DFT results

[DFT (PBEsol)] AsGa, Zn_i center, +1 charge state with 1 unpaired e⁻ (remark: from a small supercell, whose images affect the defect strongly): shortest Zn–As distance around Zn (×4) = 2.53 Å, Zn–As stretching force constant for the 4 nearest As neighbors = 3.0 eV/Å², shortest Zn–Ga distance around Zn (×6) = 2.91 Å, Zn–Ga stretching force constant for the 6 nearest Ga neighbors = 1.4 eV/Å²